DFT results

CHGNet 0.3.0 (machine-learned potential) predicts that ilmenite sodium antimonate has a second-order elastic constant C44 of 16.27 GPa, a Poisson's ratio (Voigt–Reuss–Hill average) of 0.322, a polycrystalline longitudinal sound velocity of 4.481 km/s, a polycrystalline shear wave velocity of 2.298 km/s and a Debye temperature from elastic constants of 321.2 K.